Compound, Space group, Case, Method, Result
L12 Pt3Cr, -, "Au atom occupying a Pt lattice site (AuPt), on 1 of 24 sublattice sites", r2SCAN+rVV10, electronic density of states near the Fermi level (within about 0.4 eV) 1.061 states/eV per atom; spin polarization near the Fermi level 51.35 %; total magnetic moment per cell 23.5 μ_B; largest local magnetic moment (spin contribution) 3.157 μ_B
MgSc3Fe8, R3m, "neutral Fe vacancy (site 2 of 4), 36-atom cell, from the pure elements", PET-OMat-S (machine-learned potential), defect formation enthalpy ΔHf 2.43 eV